amorphous InGaZnO4 of low density (5.24 g/cm³), O atom (bonded to 2 Ga and 1 Zn; 2.83 Å from the defect) at an O vacancy holding one H (charge +1; as H on metal; the missing O was bonded to 1 Ga and 2 Zn; nearest metals Ga at 1.9 Å, Zn at 2.1 Å, Zn at 2.2 Å, Zn at 3.0 Å and Ga at 3.0 Å) by HSE06 on r2SCAN geometries (remark: such values missed their lab check; a learned potential made the glass; includes a lasting rearrangement of the glass) → ¹⁷O QCC (C_Q) 5.90 MHz